formula, space group, system, theory, result
cubic ordered RbMg0.5Cd0.5F3, No. 225, "+2.25% (001) biaxial strain, out-of-plane dimension fixed", vdW-DF-C09, elastic strain energy 7.553 meV/atom; mean biaxial stress (tension positive) 3.405 GPa
monoclinic Hg3In3As2PSe3, No. 8, -, optPBE-vdW, atomic volume 30 Å^3/atom